Calculated properties

compound	space group	case	method	remark	perpendicular strain ε⊥ along the (0001) normal [%]
hexagonal ordered Ta₀.₅Nb₀.₅S₂	P-6m2	+2.4% biaxial strain in the (0001) plane	rVV10	-	-1.298
trigonal ordered Ga₀.₅Al₀.₅N	P3m1	-3% biaxial strain in the (0001) plane	PBE	-	1.407
CoNiSi4	R-3m	-1% biaxial strain in the (0001) plane	r2SCAN	-	0.569
NiFe	R-3m	+1.5% biaxial strain in the (0001) plane	PBEsol	-	-0.757
rhombohedral ordered Mg₀.₂Zn₀.₈O	R3m	+3% biaxial strain in the (0001) plane	PBE	-	-2.180
rhombohedral Ga₂In₂SSe₃	R3m	-1.6% biaxial strain in the (0001) plane	PBE+D3(BJ)	-	1.103
trigonal Nd₂O₂Se	P-3m1	-2% biaxial strain in the (0001) plane	PBE	-	1.882
CdZn3S2Se2	P3m1	-1.2% biaxial strain in the (0001) plane	PBE	-	0.752
hexagonal Mn₃Sn	P6₃/mmc	+0.8% biaxial strain in the (0001) plane	PBEsol	-	-0.445
rhombohedral As₃Ga₇P₄	R3	+0.5% biaxial strain in the (0001) plane	PBEsol	-	-0.231
hexagonal Hf₃P₂S₃	P-62m	-1.5% biaxial strain in the (0001) plane	PBE	-	0.756
trigonal Bi₂LaLi₃	P-3m1	-2% biaxial strain in the (0001) plane	PBEsol	-	1.103
HfSnSe4	P-3m1	-0.8% biaxial strain in the (0001) plane	PBE+D3(BJ)	-	0.456
CdNiO2	R-3m	+1.2% biaxial strain in the (0001) plane	PBE	-	-1.314
SnSiGe2	R3m	+0.8% biaxial strain in the (0001) plane	PBE	-	-0.319
hexagonal InTe	P6₃/mmc	-1.2% biaxial strain in the (0001) plane	PBE+D3(BJ)	-	0.649
trigonal ordered Ge₀.₂₅Si₀.₇₅	P3m1	+1.2% biaxial strain in the (0001) plane	PBEsol	-	-0.382
LiBaP	P-62m	+0.8% biaxial strain in the (0001) plane	PBEsol	-	-0.597
MgSiN2	R3m	-3% biaxial strain in the (0001) plane	PBE	-	0.988
trigonal C₂NbSi	P3m1	-1% biaxial strain in the (0001) plane	r2SCAN	-	0.657
HfSSe	P3m1	+2% biaxial strain in the (0001) plane	PBE+D3(BJ)	-	-0.846
trigonal ordered In₀.₂₅Ga₀.₇₅Te	P3m1	+3% biaxial strain in the (0001) plane	PBE+D3(BJ)	-	-2.459
trigonal ordered ZnS₀.₈₇₅Se₀.₁₂₅	P3m1	+0.75% biaxial strain in the (0001) plane	PBE	-	-0.443
hexagonal CaCuP	P6₃/mmc	-1.5% biaxial strain in the (0001) plane	r2SCAN	-	1.102
rhombohedral BrINi	R3m	+1.5% biaxial strain in the (0001) plane	PBE+D3(BJ)	-	-0.954
trigonal Al₄CHf₈N₃	P-3m1	+1.5% biaxial strain in the (0001) plane	PBEsol	-	-1.154
trigonal FeNiO₂	P3m1	-2.4% biaxial strain in the (0001) plane	PBE	-	3.499
trigonal Al₂Si₂Sr	P-3m1	-3% biaxial strain in the (0001) plane	PBE	-	1.575
trigonal Hf₂N₆TaZr₃	P3m1	-3% biaxial strain in the (0001) plane	r2SCAN	-	1.664
δ-NW	P-6m2	-1.2% biaxial strain in the (0001) plane	PBE	-	1.029
rhombohedral Al₂As₄Ga₃Sb	R3m	-0.8% biaxial strain in the (0001) plane	PBEsol	-	0.401
hexagonal BaMn₂O₆Sr	P6₃/mmc	+2% biaxial strain in the (0001) plane	PBEsol	not the ground state	-0.987